Calculated properties

When an Sc_Al–V_N pair at the 180° domain wall lying in the (21-30) plane of wurtzite AlN (IDB* with kinks 2.5 u.c. apart, migration step = shift of the existing kinks, q = +1, r1 = (0.333, 0.667, 0), r2 = (0.667, 0.333, 0) (fractional, nonpolar parent cell), A_wall = 82 Å² per defect) is calculated with PBEsol on r²SCAN+rVV10 geometries (remark: not checked against measurements; uncorrected for its images' field, which can attract the wall), the energy barrier for the domain wall to step through the defect in the easier direction is 0.189 eV, the Ea for the wall step through the defect, harder direction is 0.192 eV, the overall migration barrier of the domain wall past the defect in the easier direction is 1.310 eV and the overall barrier to wall passage through the defect, higher-barrier direction is 1.315 eV.

When disorder due to antisite defects in platinum monosilicide in Pnma (LRO parameter 0.50, ordered = 1, random = 0, no phonons, orientation-averaged) is calculated with r²SCAN + Kubo-Greenwood on PBEsol geometries (remark: not checked against measurements; the perfect host distorts too; part may come from the host's own distortion; the lattice partly rebuilt itself on relaxing; a cell changed shape, which a film might not allow; not fully relaxed), the residual resistivity ρ0 is 199 uOhm cm.

We ran r²SCAN+rVV10 on rev-vdW-DF2 geometries on an ordered monolayer of the carboxylic acid C3H6O2 (R-COOH → RCOO* + ½ H2, R = ethyl) on clean cobalt (0001) surface (Γ = 5.44 molecules nm⁻², 2/cell) (remark: this kind of calculation missed its lab check; such changes were mostly too negative) and found that its work function shift relative to the uncoated surface is -1.63 eV.

We ran ωB97M-V//ωB97X-D3(BJ) on removal of one neutral bromine atom from gaseous SiBr2I⁻ to leave SiBrI⁻ (remark: not checked against measurements) and found that its ΔE_diss(0 K) is 3.78 eV.

When N2* → 2 N* on the Si-terminated (10-12) surface of NbSi2 is calculated with harmonic transition-state theory on RPBE//rev-vdW-DF2, the log₁₀ of the forward rate constant kf (s⁻¹) at 200 °C is 1.0, the log₁₀ of the forward rate constant kf (s⁻¹) at 300 °C is 2.9, the log₁₀ of the forward rate constant kf (s⁻¹) at 400 °C is 4.1 and the log10 of the reactive sticking probability at 300 °C is -12.6.

We ran LDA on r²SCAN+rVV10 geometries on an unsupported (111) nanosheet comprising 2 cationic layers of orthorhombic Pca21-Hf0.5Zr0.5O2 (c as the polar axis, Hf and Zr alternating plane by plane, 45 Å² slab cell with 1 × (F replacing O on its negative face plus F⁻ added on its positive face)) (remark: not checked against measurements) and found that its specific surface energy (mean of both faces, relative to the crystal and free HF and H2O at 0 K) is 0.97 J m⁻², its excess energy over the bulk monoclinic (P21/c) polymorph and free HF and H2O molecules at 0 K is 733.9 meV per cation, its energy of the parent bulk crystal relative to the bulk monoclinic (P21/c) phase is 43.3 meV per cation, its ΔE_rxn per surface charge pair for bare slab + HF → modified slab + H2O is -2.829 eV and its vacuum level difference between the polar faces (positive minus negative) is 0.47 eV.

When the reaction [C2H3O2]* + RuCp2 → C5H5* + [C2H3O2]Ru(C5H5) (RuCp2 = bis(cyclopentadienyl)ruthenium) at a full inhibitor layer of acetic acid (bound by AcOH + NH2* → C2H3O2* + NH3; 4.3 per nm²) on amorphous Si3N4 with 4.3 NH2 and 4.3 NH per nm² (1.16 nm² cell, gas at 10 Pa) is calculated with transition-state theory on rev-vdW-DF2//r²SCAN+rVV10 (remark: not checked against measurements; from a constrained structure, not a true saddle; its edge-sharing tetrahedra may be unusually reactive; one patch of a glass that a learned potential made; the final products' energy is unknown; the slab has a lower form; with estimated vibrations), the log10 of the site-normalised net rate (s⁻¹) at 150 °C, parallel reactions not considered is -50.2, the log10 of the site-normalised net rate (s⁻¹) at 250 °C, parallel reactions not considered is -40.8 and the log10 of the site-normalised net rate (s⁻¹) at 350 °C, parallel reactions not considered is -34.3.

We ran LAK on r²SCAN geometries on a Zn atom (bonded to 4 O at 1.93 to 2.06 Å) in amorphous InGaZnO_x (In/Ga/Zn molar ratio 4/2/3) (quenched, defect-free, sample ID 4) (remark: such values missed their lab check; a learned potential made the glass) and found that its C_Q (e²qQ/h) of ⁶⁷Zn is 24.1 MHz.

We ran RPA@PBEsol//r²SCAN+rVV10 on Hf(NMe2)4 adsorbed on a free monolayer of MoS2 (molecularly adsorbed at 0.72 per nm²) (remark: not checked against measurements) and found that its E_ads (negative for stable adsorption) is -0.44 eV.

We ran r²SCAN+rVV10 on polar orthorhombic HfO2 doped with 6.25% Y (cation-site basis) with both compensating (1.56%) and uncompensated (1.56%) vacancies on the O sites (fully relaxed Hf30Y2O62 supercell, one special quasi-random structure) and found that its crystallographic density is 10.142 g/cc and its effective polar phonon frequency is 307 cm⁻¹.

When calcium and tantalum co-doped GaN, hexagonal BN-like polymorph with planarity enforced, 4.17% and 2.08% of cation sites respectively (fully relaxed Ga45Ca2TaN48 supercell, one special quasi-random structure) is calculated with PBEsol (remark: not checked against measurements), the cell length a is 3.345 Å and the lattice constant c is 4.693 Å.

When Ag on Ga's site in zinc-blende GaAs in F-43m (charge -2) is calculated with HSE06, the d(Ag–As) for the 4 closest As atoms is 2.51 Å and the Ag–As bond-stretching force constant (4 nearest As neighbours) is 5.0 eV/Å².

We ran rev-vdW-DF2 on NH2NH(a) → NH2N(a) + H(a) on the Cu(111) facet (remark: this method missed its lab check) and found that its activation energy (Ea) relative to the adsorbed reactant state is 1.49 eV.

When the reaction Al* + 3 F* + 3 Sn(acac)2(g) → Al vacancy + Al(acac)3(g) + 3 SnF(acac)(g) at a top Al atom (originally bonded to 5 F) on α-AlF3(01-12) at its fivefold site (1.92 nm² cell) is calculated with HSE06-D3(BJ)//r²SCAN+rVV10 (remark: r2SCAN+rVV10 missed its lab check on which materials etch), the overall reaction energy per removed atom is 3.37 eV.

We ran rev-vdW-DF2 on CH3C(CH)CH2(a) → CH2C(CH)CH2(a) + H(a) on the Ru(10-15) facet and found that its stretched C-H bond length in the TS geometry (bond breaking) is 1.43 Å, its magnitude of the imaginary vibrational wavenumber at the saddle point, slab kept rigid is 789 cm⁻¹, its net Bader charge of the adsorbate at the transition state is -0.70 e and its ZPE difference between transition state and initial state is -0.16 eV.

We ran r²SCAN on an O vacancy (charge +1) in In-Ga-O in the amorphous phase (In:Ga at. ratio 3:1) (remark: not checked against measurements; a learned potential made the glass; such forms are almost never the stable ones; most sites may ionize in a larger cell) and found that its total In, Ga and H hyperfine broadening of the ESR signal (1σ), average of 15 sites is 157.3 mT, its rms width of the whole ESR spectrum from In, Ga and H hyperfine splittings (smallest of 15 sites) is 61.4 mT, its maximum standard deviation of the full EPR spectrum due to In, Ga and H hyperfine coupling among 15 sites is 547.3 mT and its 1σ spread among 15 sites in the standard deviation of the whole electron spin resonance pattern due to indium, gallium and hydrogen hyperfine splittings is 128.9 mT.

We ran optB88-vdW on CO/C54-TiSi2(001), clean surface (molecularly adsorbed at 0.64 per nm²) (remark: not checked against measurements; the thin slab distorts; the surface is metastable, as it has a lower form) and found that its E_ads (negative for stable adsorption) is -1.89 eV.

We ran HSE06 on W substituting for Ga, with H added, near the a-Al2O3/a-InGa3Zn2O8 interface (depth in a-InGa3Zn2O8 = 0.6 Å, relative to interface 1) (remark: one site in one model; this method missed its lab check) and found that its isotropic 183W hyperfine splitting constant of the atom bearing the most spin density, in the +1 charge state is -129.5 MHz.

We ran ωB97M-V//ωB97X-D3(BJ) on the gas-phase dissociation SnMe2(tBu)⁻ → SnMe(tBu)⁻ + CH3 (remark: not checked against measurements) and found that its ΔE_diss(0 K) is 2.54 eV.

When the dissociation AlH2(Me-amd)* → AlH2* + Me-amd* on the Ni(111) surface (Me-amd: N,N'-dimethylacetamidinate) is calculated with rev-vdW-DF2 (remark: a reactant or product has no intact minimum; further bonds break past the saddle), the stretched Al-N bond length in the TS geometry (bond breaking) is 2.47 Å, the magnitude of the imaginary vibrational wavenumber at the saddle point, slab kept rigid is 145 cm⁻¹, the net Bader charge of the adsorbate at the transition state is 0.24 e and the ZPE difference between transition state and initial state is -0.08 eV.

We ran r²SCAN on H at an interstitial site in amorphous InGaZnO4 formed by cooling at 3 K/ps (charge -1, hydroxyl O bonded to Zn at 2.08 Å and In at 2.15 and 2.43 Å, next O at 2.22 Å from H) (remark: a learned potential made the glass; this method's wavenumbers just missed their lab check) and found that its harmonic vibrational frequency of the O-H stretch is 3684 cm⁻¹, its O-H bond length is 0.968 Å and its QTAIM charge of H is 0.57 e.

When surface fragment Al(Me-amd)(CH3)2 on the Al/Co-terminated (110) face of CoAl (Me-amd: N,N'-dimethylacetamidinate) is calculated with detailed balance with unit sticking on optB88-vdW//rev-vdW-DF2 (remark: the same calculation in rev-vdW-DF2 missed its lab check on binding energies; a bond is so stretched that an adsorbate may be little more than its pieces), the log10 k_des(200 °C) in s⁻¹ is 0.9, the log10 k_des(300 °C) in s⁻¹ is 4.3 and the log10 k_des(400 °C) in s⁻¹ is 6.6.

We ran r²SCAN+rVV10 on the reaction O-H* + MoCl5 → O-MoCl4* + HCl at a full inhibitor layer of dichlorodimethylsilane (bound by SiMe2Cl2 + H* → SiC2H6Cl* + HCl; 2.8 per nm²), less one molecule per cell, on amorphous SiO2 with 4.1 OH per 100 Å² of surface (lateral cell area: 1.45 nm²) (remark: one patch of a glass that a learned potential made; the slab has a lower form) and found that its TS bond length of the reacting H–Cl pair is 1.47 Å, its TS bond length of the reacting Mo–O pair is 1.98 Å, its TS bond length of the reacting O–H pair is 1.32 Å and its TS bond length of the reacting Mo–Cl pair is 2.62 Å.

We ran harmonic transition-state theory on rev-vdW-DF2 on loss of one H atom from adsorbed C2H5 to the surface, forming CH3CH* and H*, on Al-terminated RuAl(100) (remark: this method missed its lab check on barriers) and found that its log₁₀ of the forward rate constant kf (s⁻¹) at 200 °C is -5.5, its log₁₀ of the forward rate constant kf (s⁻¹) at 300 °C is -2.3, its log₁₀ of the forward rate constant kf (s⁻¹) at 400 °C is 0.0 and its log10 of the reverse rate constant in s⁻¹ at 300 °C, per site at unit coverages is 4.4.